DFT results

formula & space group & functional & remark & result \\
\hline
Pb$_2$SnS$_3$ & Pmmn & DFT-LDA & - & energy relative to the Immm phase 1.32 meV per atom; Hill-averaged shear modulus G$_H$ 35.65 GPa; aggregate Young's modulus Y (VRH) 89.73 GPa; VRH Poisson's ratio 0.259; v$_L$ (polycrystal) 3.881 km s⁻¹; polycrystalline transverse sound velocity 2.214 km s⁻¹ \\
TiTa2Mo & P4/mmm & WC & doubtful: it includes the strain energy of another functional's geometry & energy relative to the Immm phase 11.06 meV per atom \\
RbAlS$_2$ & C2/c & DFT-LDA & - & energy relative to the Immm phase -25.48 meV per atom; hole conductivity effective mass (directional harmonic mean) 1.250 m_0 \\
CuSi & F-43m & HSE06 hybrid DFT & doubtful: it includes the strain energy of another functional's geometry & energy relative to the Immm phase 731.0 meV per atom \\
AuLi$_2$ & I4$_1$/amd & HSE06 hybrid DFT & doubtful: it includes the strain energy of another functional's geometry & energy relative to the Immm phase 28.77 meV per atom \\
Ti$_3$Mo & I4/mmm & DFT-LDA & doubtful: it includes the strain energy of another functional's geometry & energy relative to the Immm phase 112.5 meV per atom \\